First-principles data

When La2Pt6Zn (P-3m1) is calculated with MGGAC, the density of states within about 0.4 eV of the Fermi level is 0.321 states/eV per atom.